DFT results

[r2SCAN with semicore states] low-density non-crystalline InGaZnO₄ (mass density 4.75 g/cm³), Zn atom (bonded to 4 O at 1.99 to 2.13 Å), non-defective cell, melt-quench realization 7 (remark: such values missed their lab check; a learned potential made the glass; the sign means little, as η is near 1): C_Q (e²qQ/h) of ⁶⁷Zn = -15.9 MHz